Simulation summary

compound  symmetry  case  method  remark  result
trigonal Sc3Au2Cu intermetallic  P-3m1, trigonal  Hf at the Sc position (Hf_Sc) (next to 4 Au and 4 Cu), doped with 5.56% hafnium  DFT (PBEsol)  -  near-Fermi-level density of states (DOS, window half-width ≈ 0.4 eV) 0.845 states/eV per atom
2H-molybdenum(IV) telluride  -  Hf at the Mo position (Hf_Mo), 1 of 8 replaced  HSE06 hybrid DFT  doubtful: it includes the strain energy of another functional's geometry  energy of substitution -0.45 eV
Cu2Ni3Sn2  Cm  (010) surface, 5.8 Å film  HSE06 hybrid DFT  -  workfunction 4.23 eV
Cs5Nb2S4Br9  Immm  neutral Nb vacancy, 40-atom cell  DFT (PBEsol)  -  total magnetization of the cell 1 μ_B; maximum spin magnetic moment on a single atom 0.294 μ_B
cubic Ta6AlGe (tantalum aluminum germanide)  Pm-3, cubic  Sb at the Ge position (Sb_Ge), 1 of 4 replaced  TM  doubtful: it includes the strain energy of another functional's geometry  energy of substitution 0.10 eV
Ca3InN3  Cmcm  (001) surface, 12.5 Å film  r2SCAN+rVV10  -  valence band maximum below the vacuum level 3.69 eV
cubic Fe2Al3Si (iron aluminum silicide)  Fd-3m, cubic  Sb at the Fe position (Sb_Fe), 1 of 8 replaced  r2SCAN meta-GGA  doubtful: the average over energy may be far from the value at the Fermi level itself, and can even change the other way  near-Fermi-level density of states (DOS, window half-width ≈ 0.4 eV) 0.430 states/eV per atom
rhombohedral Co2Cu5 intermetallic  R-3m, rhombohedral  (11-20) facet, 3.7 Å thick  r2SCAN meta-GGA  -  mean distance to the closest neighbouring atom 2.389 angstrom; z_max − z_min of the slab's atomic positions 2.426 angstrom; shortest interatomic distance 2.193 angstrom
hexagonal NiIn6Bi2 intermetallic  P-62m, hexagonal  -  PET-OMat-S (machine-learned potential)  -  lowest zone-centre optic mode frequency (negative when imaginary) 27.41 1/cm
tetragonal Nb2Co intermetallic  I4/mcm, tetragonal  (101) facet, 3.8 Å thick  HSE06 hybrid DFT  doubtful: it includes the strain energy of another functional's geometry  surface energy per unit area 2.71 J m-2
tetragonal RuRh4 intermetallic  I4/m, tetragonal  (001) facet, 3.8 Å thick  r2SCAN meta-GGA  -  surface energy per unit area 2.77 J m-2
tetragonal BeCd4Se5 (beryllium cadmium selenide)  I-4, tetragonal  -  DFT (PBEsol)  -  bulk modulus K 57 GPa
orthorhombic LaAuZn2Si (lanthanum gold zinc silicide)  Imm2, orthorhombic  (100) facet, 12.7 Å thick  DFT-LDA  -  workfunction 4.08 eV
trigonal ordered InP0.5As0.25Sb0.25(11-20) slab  P3m1, trigonal  4.3 Å thick  vdW-DF2  doubtful: it includes the strain energy of another functional's geometry  surface energy per unit area 0.34 J m-2
trigonal W2MoVTe8 (tungsten molybdenum vanadium telluride)  P3m1, trigonal  -  HSE06 hybrid DFT  -  theoretical largest energy gap near the Fermi level 0.447 eV
hexagonal ScZnGe (scandium zinc germanide)  P63/mmc, hexagonal  -  r2SCAN+SOC  -  near-Fermi-level density of states (DOS, window half-width ≈ 0.4 eV) 0.210 states/eV per atom
In8PCAs6  P1  close pair  GFN1-xTB (tight binding)  -  pair interaction energy (negative = attractive) 0.218 eV
monoclinic In2MnHf2S6 (indium manganese hafnium sulfide)  C2/m, monoclinic  -  HSE06 hybrid DFT  -  theoretical energy band gap 1.31 eV
Fe7Ir  I4/mmm  neutral Ir vacancy, 32-atom cell  r2SCAN+rVV10  -  near-Fermi-level density of states (DOS, window half-width ≈ 0.4 eV) 0.683 states/eV per atom; spin polarization near the Fermi level -50.54 %; total magnetization of the cell 79.35 μ_B; maximum spin magnetic moment on a single atom 2.970 μ_B
tetragonal LaCoSi3 (lanthanum cobalt silicide)  I4mm, tetragonal  -  MVS  -  near-Fermi-level density of states (DOS, window half-width ≈ 0.2 eV) 0.356 states/eV per atom
trigonal ordered NbWS2.5Te1.5  P3m1, trigonal  neutral S on the Te site (S_Te) (site 2 of 3), 36-atom host supercell  HSE06+D3(BJ)  -  near-Fermi-level density of states (DOS, window half-width ≈ 0.4 eV) 0.353 states/eV per atom
Cs2Cd2OSe2  C2/m  (010) surface, 8.7 Å film  DFT (PBEsol)  -  EA 2.77 eV
trigonal Ir3RhAl6 intermetallic  P3m1, trigonal  neutral Rh on the Al site (Rh_Al) (site 5 of 6), relative to the pure elements, supercell of 30 atoms  PET-OMat-S (machine-learned potential)  -  defect formation enthalpy ΔHf 2.21 eV
hexagonal Nb3MoN4 (niobium molybdenum nitride)  P-6m2, hexagonal  neutral Nb vacancy defect (Vac_Nb) (site 1 of 2), relative to the pure elements, supercell of 32 atoms  HSE06 hybrid DFT  doubtful: it includes the strain energy of another functional's geometry  defect formation enthalpy ΔHf 3.00 eV
monoclinic Ge1 O8 Ti1 Zr2  P2, monoclinic  Pd at the Ge position (Pd_Ge), 1 of 4 replaced  RS-DDH  -  theoretical largest energy gap near the Fermi level 4.073 eV; theoretical E_gap (HOMO-LUMO) 4.073 eV
orthorhombic Ni8AgCu4Sn3 intermetallic  Pmmm, orthorhombic  Ga at the Ni position (Ga_Ni) (next to 2 Ag, 4 Cu, 4 Ni and 2 Sn), 1 of 16 replaced  r2SCAN meta-GGA  -  near-Fermi-level density of states (DOS, window half-width ≈ 0.4 eV) 0.470 states/eV per atom
rhombohedral Bi  R-3m  -  r2SCAN+SOC  doubtful  near-Fermi-level density of states (DOS, window half-width ≈ 0.4 eV) 0.158 states/eV per atom
tetragonal La2SnPbO2 (lanthanum tin lead oxide)  P4mm, tetragonal  -  HSE06 hybrid DFT  -  excess enthalpy over a mechanical mixture of P4/nmm LaSnO and P4/nmm LaPbO 2.440 meV per atom
orthorhombic Zr2TiN (zirconium titanium nitride)  Immm, orthorhombic  -  DFT (PBEsol)  without LO-TO splitting  highest Γ-point phonon frequency 644 1/cm
rhombohedral RhAl3S6 (rhodium aluminum sulfide)  R-3, rhombohedral  (11-20) facet, 12.0 Å thick  HSE06 hybrid DFT  -  valence band maximum below the vacuum level 7.05 eV
hexagonal Hf3N (hafnium nitride)  P6322, hexagonal  -  r2SCAN meta-GGA  -  atomic volume 17.4 A^3/atom
orthorhombic Ti5Ge3 (titanium germanide)  Fmmm, orthorhombic  neutral interstitial H (H_i), 32-atom host supercell  HSE06 hybrid DFT  -  near-Fermi-level density of states (DOS, window half-width ≈ 0.4 eV) 0.706 states/eV per atom